Simulation summary

Crystal  Symmetry  Functional  Result
ZnHfTeO6  P-31c  r²SCAN  electrons per atom (filled shells, Zn 3d) 10; band centre from the valence band top (filled shells, Zn 3d) -4.11 eV; electrons per atom (filled shells, Hf 5d) 1.6; band centre from the valence band top (filled shells, Hf 5d) -3.20 eV; electrons per atom (filled shells, Te 5s) 0.7; band centre from the valence band top (filled shells, Te 5s) -9.18 eV
Cu8Al  I4/mmm  r²SCAN  electrons per atom (filled shells, Cu 3d) 9.8; band centre from the Fermi level (filled shells, Cu 3d) -3.24 eV; electrons per atom (filled shells, Al 3p) 2.8; band centre from the Fermi level (filled shells, Al 3p) -4.24 eV
lucabindiite (KAs4O6Cl)  -  r2SCAN+rVV10  electrons per atom (filled shells, K 3p) 6.0; band centre from the valence band top (filled shells, K 3p) -11.72 eV; electrons per atom (filled shells, As 4s) 1.4; band centre from the valence band top (filled shells, As 4s) -7.09 eV; electrons per atom (filled shells, As 4p) 1.7; band centre from the valence band top (filled shells, As 4p) -4.17 eV
Ti2VGaC  P4/mmm  r²SCAN  electrons per atom (filled shells, Ti 3d) 2.9; band centre from the Fermi level (filled shells, Ti 3d) -2.33 eV; electrons per atom (filled shells, V 3d) 3.8; band centre from the Fermi level (filled shells, V 3d) -2.05 eV; electrons per atom (filled shells, Ga 4s) 1.2; band centre from the Fermi level (filled shells, Ga 4s) -7.16 eV
CrCm2SbO7  Imma  r2SCAN+U  electrons per atom (filled shells, Sb 5s) 0.7; band centre from the valence band top (filled shells, Sb 5s) -9.61 eV; electrons per atom (filled shells, Sb 5p) 1.1; band centre from the valence band top (filled shells, Sb 5p) -6.42 eV; electrons per atom (filled shells, O 2p) 4.9; band centre from the valence band top (filled shells, O 2p) -4.01 eV
C10H12CuN4O4  P21/c  r2SCAN+rVV10  electrons per atom (filled shells, Cu 3d) 9.3; band centre from the valence band top (filled shells, Cu 3d) -2.28 eV; electrons per atom (filled shells, C 2p) 2.6; band centre from the valence band top (filled shells, C 2p) -5.18 eV; electrons per atom (filled shells, O 2p) 4.7; band centre from the valence band top (filled shells, O 2p) -3.58 eV
K2LiInP2  Cmce  r²SCAN  electrons per atom (filled shells, K 3p) 6.0; band centre from the valence band top (filled shells, K 3p) -14.52 eV; electrons per atom (filled shells, In 5s) 1.0; band centre from the valence band top (filled shells, In 5s) -5.87 eV; electrons per atom (filled shells, In 5p) 1.9; electrons per atom (filled shells, P 3p) 4.4
BaGeSiS4  P21/m  r2SCAN+rVV10  electrons per atom (filled shells, Ba 5p) 6.0; band centre from the valence band top (filled shells, Ba 5p) -12.14 eV; electrons per atom (filled shells, Ge 4s) 1.8; band centre from the valence band top (filled shells, Ge 4s) -6.23 eV; electrons per atom (filled shells, Ge 4p) 2.0; electrons per atom (filled shells, Si 3p) 2.2
C3H9Cl2N5  P-1  r2SCAN+rVV10  electrons per atom (filled shells, Cl 3p) 5.7; band centre from the valence band top (filled shells, Cl 3p) -1.54 eV
C5H6N2O4  P-1  r2SCAN+rVV10  electrons per atom (filled shells, N 2p) 3.4; band centre from the valence band top (filled shells, N 2p) -6.13 eV
NaVO(AsO4)  P21/c  r2SCAN+U  electrons per atom (filled shells, O 2p) 4.9; band centre from the valence band top (filled shells, O 2p) -3.63 eV
Cs6ZnS4  P63mc  r2SCAN+rVV10  electrons per atom (filled shells, Cs 5p) 5.9; band centre from the valence band top (filled shells, Cs 5p) -8.41 eV; electrons per atom (filled shells, Zn 3d) 10; band centre from the valence band top (filled shells, Zn 3d) -5.36 eV; electrons per atom (filled shells, S 3p) 5.4; band centre from the valence band top (filled shells, S 3p) -0.73 eV
C8H34Co4N4O18P6  P-1  r2SCAN+rVV10  electrons per atom (filled shells, C 2p) 2.9; band centre from the valence band top (filled shells, C 2p) -6.43 eV; electrons per atom (filled shells, P 3p) 1.5; band centre from the valence band top (filled shells, P 3p) -6.97 eV; electrons per atom (filled shells, O 2p) 5.1; band centre from the valence band top (filled shells, O 2p) -4.50 eV
La2CrN4  Pnma  r²SCAN  electrons per atom (filled shells, N 2p) 3.9; band centre from the valence band top (filled shells, N 2p) -2.22 eV
Cs2Pb2USe6  C2/m  r2SCAN+rVV10  electrons per atom (filled shells, Cs 5p) 6.0; band centre from the valence band top (filled shells, Cs 5p) -8.27 eV; electrons per atom (filled shells, Pb 6s) 1.9; band centre from the valence band top (filled shells, Pb 6s) -6.63 eV; electrons per atom (filled shells, Pb 6p) 1.6; electrons per atom (filled shells, U 6d) 2.9
FeGa2Se4  P-42m  r²SCAN  electrons per atom (filled shells, Fe 3d) 6.4; band centre from the valence band top (filled shells, Fe 3d) -3.03 eV; electrons per atom (filled shells, Ga 4s) 1.1; band centre from the valence band top (filled shells, Ga 4s) -7.72 eV; electrons per atom (filled shells, Ga 4p) 1.7; electrons per atom (filled shells, Se 4p) 4.6
EuRuB4  Pbam  r²SCAN  electrons per atom (filled shells, Eu 5d) 1.9; band centre from the Fermi level (filled shells, Eu 5d) -4.28 eV; electrons per atom (filled shells, Eu 4f) 6.6; band centre from the Fermi level (filled shells, Eu 4f) -0.54 eV; electrons per atom (filled shells, Ru 4d) 6.9; band centre from the Fermi level (filled shells, Ru 4d) -3.06 eV
β-Cu2As2O7  -  r2SCAN+U  electrons per atom (filled shells, Cu 3d) 9.2; band centre from the valence band top (filled shells, Cu 3d) -2.90 eV; electrons per atom (filled shells, As 4s) 0.5; band centre from the valence band top (filled shells, As 4s) -9.04 eV; electrons per atom (filled shells, As 4p) 1.2; band centre from the valence band top (filled shells, As 4p) -5.09 eV
Pd9Al2Sn  P4/mmm  r²SCAN  electrons per atom (filled shells, Sn 5p) 2.4; band centre from the Fermi level (filled shells, Sn 5p) -4.24 eV
La2Pt5Si  Imm2  r²SCAN  electrons per atom (filled shells, La 5d) 1.9; band centre from the Fermi level (filled shells, La 5d) -3.50 eV; electrons per atom (filled shells, La 4f) 0.2; band centre from the Fermi level (filled shells, La 4f) -2.67 eV; electrons per atom (filled shells, Pt 5d) 9.0; band centre from the Fermi level (filled shells, Pt 5d) -3.50 eV
Fe2Ta2O7  C2/m  r2SCAN+U  electrons per atom (filled shells, Fe 3d) 6.2; band centre from the valence band top (filled shells, Fe 3d) -3.46 eV; electrons per atom (filled shells, Ta 5d) 2.4; band centre from the valence band top (filled shells, Ta 5d) -5.43 eV; electrons per atom (filled shells, O 2p) 5.0; band centre from the valence band top (filled shells, O 2p) -4.28 eV
TlMgRu2O8  C2/m  r²SCAN  electrons per atom (filled shells, Tl 6s) 1.9; band centre from the Fermi level (filled shells, Tl 6s) -3.71 eV; electrons per atom (filled shells, Tl 6p) 0.4; band centre from the Fermi level (filled shells, Tl 6p) -4.66 eV; electrons per atom (filled shells, Ru 4d) 5.3; band centre from the Fermi level (filled shells, Ru 4d) -6.43 eV
Sc3PtGa2AlGe2  Amm2  r²SCAN  electrons per atom (filled shells, Ga 4p) 2.4; band centre from the Fermi level (filled shells, Ga 4p) -4.34 eV; electrons per atom (filled shells, Al 3p) 2.3; band centre from the Fermi level (filled shells, Al 3p) -4.61 eV; electrons per atom (filled shells, Ge 4s) 1.3; band centre from the Fermi level (filled shells, Ge 4s) -9.62 eV
Cs3TlTe2O8  P-3m1  r²SCAN  electrons per atom (filled shells, Te 5s) 0.7; band centre from the valence band top (filled shells, Te 5s) -8.11 eV; electrons per atom (filled shells, Te 5p) 1.4; band centre from the valence band top (filled shells, Te 5p) -3.94 eV; electrons per atom (filled shells, O 2p) 5.0; band centre from the valence band top (filled shells, O 2p) -1.65 eV